Within r2SCAN ΔSCF, a selenium–hydrogen defect pair (Se_P–H_i) in zinc-blende InP (charge 0, atom: P with 4 In at 2.53 to 2.57 Å, 3.1 Å from the defect) (remark: such values missed their lab check, which had only other elements; one k-point can split like atoms by about 0.3 eV) is found to have a core-level P 2p binding-energy shift (relative to the perfect crystal) of -0.15 eV, an initial-state part of the P 2p shift (relative to the perfect crystal) of -0.15 eV and a final-state (screening) part of the P 2p shift (relative to the perfect crystal) of 0.00 eV.

Within PBEsol ΔSCF on r2SCAN geometries, Re on Ga's site in zinc-blende GaP (space group F-43m) (charge 0, atom: P with 1 Re at 2.29 Å and 3 Ga at 2.38 to 2.39 Å, 2.3 Å from the defect) (remark: such values missed their lab check, which had only other elements; one k-point can split like atoms by about 0.3 eV) is found to have a core-level P 2p binding-energy shift (relative to the perfect crystal) of 0.07 eV.

Within PBEsol ΔSCF on r2SCAN geometries, a phosphorus–phosphorus defect pair (P_Si–P_Si) in zircon-type ZrSiO4 (charge 0, atom: P with 3 O at 1.56 to 1.59 Å and 1 Si at 2.33 Å, part of the defect) (remark: such values missed their lab check, which had only other elements) is found to have a core-level P 2p binding-energy shift (relative to P on Si's site at charge +1) of -2.22 eV.

A phosphorus–lithium defect pair (P_N–Li_i) in hexagonal GaN (charge +1, atom: P with 4 Ga at 2.21 to 2.23 Å and 1 Li at 2.54 Å, part of the defect) was studied in r2SCAN ΔSCF (remark: such values missed their lab check, which had only other elements), where its core-level P 2p binding-energy shift (relative to P on Ga's site at charge +2) equals -5.62 eV, its initial-state part of the P 2p shift (relative to P on Ga's site at charge +2) equals -5.16 eV and its final-state (screening) part of the P 2p shift (relative to P on Ga's site at charge +2) equals -0.46 eV.

Within r2SCAN ΔSCF, a phosphorus–antimony defect pair (P_Ge–Sb_Si) in zinc-blende Si0.5Ge0.5 (space group F-43m) (an ordered alloy, charge 0, atom: P with 3 Si at 2.26 to 2.27 Å, part of the defect) (remark: such values missed their lab check, which had only other elements; one k-point can split like atoms by about 0.3 eV) is found to have a core-level P 2p binding-energy shift (relative to P on Ge's site at charge +1) of -1.71 eV, an initial-state part of the P 2p shift (relative to P on Ge's site at charge +1) of -1.60 eV and a final-state (screening) part of the P 2p shift (relative to P on Ge's site at charge +1) of -0.11 eV.

Within r2SCAN ΔSCF, a chlorine–phosphorus defect pair (Cl_C–P_C) in 4H-SiC (4H polytype, charge 0, on the C site with 4 Si at 1.88 to 1.90 Å and the C site with 4 Si at 1.89 Å, atom: P with 4 Si at 2.10 to 2.15 Å, part of the defect) (remark: such values missed their lab check, which had only other elements) is found to have a core-level P 2p binding-energy shift (relative to P on Si's site at charge +1) of -3.55 eV, an initial-state part of the P 2p shift (relative to P on Si's site at charge +1) of -3.40 eV and a final-state (screening) part of the P 2p shift (relative to P on Si's site at charge +1) of -0.15 eV.